DFT results

Crystal, Space group, Theory, DOS near E_F (about ±0.4 eV) [states/eV per atom], Arithmetic mean of the Voigt and Reuss shear moduli [GPa], Young's modulus (Voigt–Reuss–Hill average) [GPa], max. Γ phonon freq. (computed cell) [cm-1]
trigonal Zr6C5N, #162, DFT-PBEsol, 0.265, 139.5, 349.9, 673.9